Relaxed structures from a DFT study of the etch step (*N)(*O)2Si(NH2) + HF(g) + NH3(g) → (*N)(*O)2SiF + NH3(g) + NH3(g) (HF replacing NH2, with NH3 as the proton's relay) on amorphous Si2N2O with 1.7 NH2, 3.4 OH and 3.4 NH per nm²

They can include metastable forms, forms that only their symmetry keeps from distorting, and reference structures, such as a clean host or a free molecule. Many lattices were held, and may come from another functional. Learned potentials proposed many of the starting structures, and made any amorphous part.

A slab (1 F, 28 H, 39 N, 18 O and 35 Si atoms), relaxed in r2SCAN+rVV10 with the first 43 atoms held:
121
Lattice="10.922 0 0 0.0679 10.7905 0 0 0 30" pbc="T T F"
H 0.708 9.594 6
H 10.115 7.177 6.79
N 0.896 10.101 6.853
H 7.609 5.787 6.981
H 4.85 7.588 7.139
H 3.106 3.447 7.18
H 0.412 4.178 7.151
H 6.426 8.573 7.281
H 3.903 5.499 7.486
H 7.761 3.693 7.649
O 9.733 1.228 7.785
H 4.053 0.94 7.923
N 7.094 8.241 7.956
Si 10.594 10.637 7.956
N 2.712 3.195 8.079
Si 4.576 6.609 8.206
Si 7.427 6.565 8.23
Si 10.137 7.73 8.165
N 9.49 9.339 8.226
N 7.232 0.273 8.261
Si 1.631 9.395 8.302
H 3.095 9.39 8.338
N 7.762 3.069 8.437
Si 1.142 3.917 8.402
H 6.286 0.528 8.525
Si 8.35 1.501 8.583
N 0.922 7.84 8.628
Si 3.59 1.934 8.909
Si 7.85 9.495 8.861
N 6.018 6.035 9.082
N 8.939 6.819 9.06
N 0.775 10.541 9.269
N 3.588 7.161 9.469
O 0.424 2.97 9.571
N 1.164 5.246 9.554
Si 1.85 6.815 9.665
O 4.874 2.335 9.835
O 2.588 1.441 10.069
Si 8.107 3.356 10.133
N 8.503 1.684 10.305
N 9.365 4.446 10.44
Si 9.002 6.091 10.548
Si 0.161 4.258 10.594
Si 1.456 0.44 10.611
N 7.658 9.656 10.609
Si 6.162 5.465 10.728
N 6.687 3.828 10.952
Si 3.831 7.169 11.188
Si 7.776 0.534 11.254
Si 5.57 2.565 11.286
O 10.336 6.609 11.29
N 2.101 7.253 11.347
O 2.45 10.031 11.271
N 7.521 6.307 11.391
O 4.79 5.879 11.495
N 0.431 1.039 11.889
N 6.269 1.105 11.955
O 4.394 8.361 12.144
Si 1.803 8.777 12.068
N 0.134 9.106 12.081
O 4.612 3.355 12.315
N 0.415 4.019 12.323
Si 7.968 9.206 12.312
N 8.803 10.724 12.536
Si 10.423 7.637 12.557
Si 10.472 10.613 12.699
Si 0.821 2.417 12.875
Si 8 6.408 13.035
N 8.823 7.91 12.974
N 2.448 2.23 13.32
Si 5.914 0.167 13.418
N 6.63 9.332 13.395
Si 3.67 3.371 13.601
Si 10.733 5.068 13.717
N 0.362 6.735 13.705
N 2.311 8.667 13.717
Si 3.982 8.969 13.658
N 4.306 10.68 13.732
N 8.973 5.151 13.764
O 3.18 4.818 14.112
O 10.893 2.149 14.266
N 6.861 6.459 14.292
O 10.728 10.472 14.321
Si 3.231 1.112 14.396
O 6.6 0.988 14.679
Si 6.452 8.109 14.692
Si 1.372 7.668 14.778
N 4.361 2.414 14.887
O 6.799 3.713 14.874
Si 7.7 5.081 15.008
N 4.783 8.223 14.958
N 0.61 4.559 15.147
Si 0.312 0.892 15.264
Si 6.015 2.367 15.306
H 4.256 7.474 15.408
N 2.017 0.656 15.492
Si 2.233 5.012 15.462
H 10.817 9.121 15.531
H 0.28 3.726 15.611
N 2.355 6.676 15.787
O 0.516 8.478 15.906
O 7.408 8.495 15.967
H 7.68 9.416 16.026
H 2.279 10.727 16.181
H 3.27 3.343 16.458
N 8.089 5.293 16.638
O 10.534 0.953 16.688
O 2.815 4.159 16.725
H 2.163 6.909 16.758
H 9.778 1.573 16.914
H 8.578 6.148 16.875
N 6.311 2.23 17.043
H 8.495 4.477 17.101
H 7.477 2.327 17.194
F 8.71 2.575 17.27
H 5.989 1.358 17.454
H 5.905 3.049 17.595
H 6.13 5.195 17.838
H 4.505 4.851 17.898
N 5.421 4.594 18.259
H 5.424 4.762 19.258
